Computed values

| Compound | Symmetry | System | Method | Remark | Result |
|---|---|---|---|---|---|
| NiAl (nickel monoaluminide) | Pm-3m | beryllium diffusion by exchange with a vacancy, substitutional on the Ni site, paired with V_Ni | optB86b-vdW on r2SCAN geometries | not checked against measurements; an upper bound; activation energies built on it missed their lab check | migration barrier in all three dimensions 2.29 eV; peak energy of the highest impurity–vacancy exchange step, measured from the most strongly bound impurity–vacancy pair 1.18 eV |
| RuAl (ruthenium aluminide) | Pm-3m | lanthanum diffusion by exchange with a vacancy, substitutional on the Al site, paired with V_Al | optB86b-vdW on r2SCAN geometries | not checked against measurements; a structure wasn't relaxed in its final electronic state; an upper bound; activation energies built on it missed their lab check | migration barrier in all three dimensions 3.53 eV; peak energy of the highest impurity–vacancy exchange step, measured from the most strongly bound impurity–vacancy pair 1.72 eV |
| diffusion of the pair of substitutional As and a vacancy on Si sites along the Σ3 (111)[1-10] symmetric tilt grain boundary in diamond-cubic Si | - | net charge 0 e | DFT-PBEsol | not checked against measurements | diffusion barrier along [1-10] 0.76 eV; diffusion barrier along [11-2] 0.76 eV; lowest-direction migration energy relative to bulk -0.21 eV; migration barrier in the easiest direction minus the bulk's, plus the segregation energy -0.34 eV |
| AlIr | Pm-3m | sodium diffusion by exchange with a vacancy, substitutional on the Al site, paired with V_Al | PBEsol on r2SCAN geometries | not checked against measurements; an upper bound; activation energies built on it missed their lab check | migration barrier in all three dimensions 2.44 eV; peak energy of the highest impurity–vacancy exchange step, measured from the most strongly bound impurity–vacancy pair 2.34 eV |
| HfN (hafnium nitride) | Fm-3m | diffusion of interstitial chromium | optB86b-vdW on r2SCAN geometries | not checked against measurements | migration barrier in all three dimensions 0.92 eV; dissolution energy of Cr at the rate-limiting saddle point (reference: bulk chromium) 8.96 eV |
| surface Mo vacancy on C11b MoSi2(112) with Si termination | - | surface atoms repositioned to the most stable arrangement identified in the cell of the ideal termination | DFT-r2SCAN | this method missed its lab check on pure metals' adatoms; its lowest form is Si vacancy plus Mo vacancy plus Si adatom; a lower path may exist; a lower form of the defect may exist; may depend on the cell's size; may not be converged with the cell's size; uses lower magnetic states in which it wasn't relaxed; this form of the face wouldn't be stable in equilibrium | diffusion barrier E_m along [11-1] 4.40 eV; E_a of diffusion ∥ [11-1], formation energy included, stoichiometric crystal at 300 °C 5.85 eV; migration energy barrier E_m along [11-1] with respect to the path's lowest metastable configuration 3.95 eV |
| HfC (hafnium carbide) | Fm-3m | germanium diffusion by exchange with a vacancy, substitutional on the Hf site, paired with V_Hf | optB86b-vdW on r2SCAN geometries | not checked against measurements; activation energies built on it missed their lab check | migration barrier in all three dimensions 5.26 eV; peak energy of the highest impurity–vacancy exchange step, measured from the most strongly bound impurity–vacancy pair 2.04 eV |
| Al3Ni2 | P-3m1 | sodium diffusion by exchange with a vacancy, substitutional on the Ni site, paired with V_Ni | DFT-r2SCAN | not checked against measurements; an upper bound; activation energies built on it missed their lab check | migration barrier within the (001) plane 2.71 eV; upper limit on the migration energy for diffusion in all three dimensions 3.53 eV; peak energy of the highest impurity–vacancy exchange step, measured from the most strongly bound impurity–vacancy pair 2.00 eV |